Simulation summary

PET-OMAD-S (machine-learned potential) gives Ga6N4PAs (space group P3m1) an incompressibility of 121 GPa. SevenNet-l3i5+D3(BJ) (machine-learned potential) gives zinc aluminum selenide (Zn2Al2Se5) (space group P-3m1) an incompressibility of 38 GPa. PET-OMat-S (machine-learned potential) gives the Ti-Co-Al compound Ti2Co2Al (space group Immm) an incompressibility of 153 GPa. DFT (PBEsol) gives thallium gallium aluminum phosphide (TlGa4AlP6) (space group P3m1) an incompressibility of 79 GPa. DFT (PBEsol) predicts that TiPdSi (space group P63mc) has an incompressibility of 163 GPa. DFT (PBEsol) gives Cd5ZnSe4Te2 (space group P3m1) an incompressibility of 48 GPa. MACE-MPA-0 (machine-learned potential) gives the Ca-Cu-Ga compound Ca3Cu2Ga (space group P4/mmm) an incompressibility of 38 GPa. PET-MAD-S 1.6 (machine-learned potential) predicts that lithium gold telluride (LiAuTe) (space group F-43m) has an incompressibility of 56 GPa. DFT (PBEsol) predicts that BaCdOTe (space group P6_3mc) has an incompressibility of 44 GPa. HISS gives the Sc-Mn-Cu-Pt compound ScMnCuPt (space group F-43m) an incompressibility of 119 GPa. PET-OMat-S (machine-learned potential) gives iron copper sulfide (FeCu4S4) (space group I-42m) an incompressibility of 75 GPa. PET-OMat-S (machine-learned potential) gives Cd7S2Se2Te3 (space group R3m) an incompressibility of 41 GPa.